r²SCAN+SOC run on monoclinic C12H10O12Pb3 (C2/c) finished: VB spin splitting = 0.00 meV, spin-splitting parameter α of the valence band = 0.00 eV Å, CB spin splitting = 0.00 meV, spin-splitting strength α in the conduction band = 0.00 eV Å
r²SCAN+rVV10 run on monoclinic In3K2CsBr6 (C2/m) finished: mean Bader charge on cesium atoms = 0.81 e, mean Bader charge on potassium atoms = 0.84 e, mean Bader charge on indium atoms = 0.70 e, mean Bader charge on bromine atoms = -0.76 e
DFT-r2SCAN run on trigonal Ga5La3SiO14 (P3) finished: ab-plane effective electron mass = 0.46 m_0, electron effective mass me* along the c direction = 0.44 m_0
DFT-r2SCAN run on Cs2PtBr4 (P4/mmm) finished: r2SCAN gap without SOC = 1.98 eV
DFT-r2SCAN run on tetragonal Pd6RhFe (P4/mmm) finished: lightness (L*) = 87, CIELAB a* (+ red, − green) = -1, CIELAB b* = 2, chroma (C*ab) = 2
DFT-r2SCAN run on tetragonal AgMg5 (P4/mmm) finished: reflectivity for light of wavelength 450 nm = 89 %, reflectivity for light of wavelength 550 nm = 89 %, reflectivity for light of wavelength 633 nm = 87 %, reflectivity for light of wavelength 650 nm = 87 %
DFT-HSE06 run on MgRuO4 (P2/c) finished: size of the largest magnetic moment inside any ruthenium atomic sphere = 0.91 Bohr magnetons, size of the largest magnetic moment inside any oxygen atomic sphere = 0.22 Bohr magnetons
r²SCAN+U run on NaTiO2 (C2/m) finished: hull distance = 0.0 meV/atom, mass density = 3.87 g cm⁻³